hydroxylated monoclinic HfO2(-111), with 2.3 terminal OH and 2.3 bridging OH per nm², band of the O-H stretch of hydrogen-bonded OH bonded to two Hf (2 modes per cell) at the reacting site before the step O-H* + Si(nPr)Cl3 → O-Si(nPr)Cl2* + HCl, 1.3 nm² cell
functional: rev-vdW-DF2
mean length of the stretching bonds: 1.012 Å

α-cristobalite SiO2(101) surface with 4.9 single silanol groups/nm², reaction O-Zr(NEtMe)3* + OH → O-Zr(NEtMe)2(NMeCHMe)* + H2O (hydrogen abstraction by a radical; following O-H* + Zr(NEtMe)4 → O-Zr(NEtMe)3* + HNEtMe; the grafted Zr is bonded to one O and one OH of the surface), 1.63 nm² supercell
functional: RPBE//r2SCAN+rVV10
remark: not checked against measurements
reaction energy (from the separated reactants to the separated products): -1.55 eV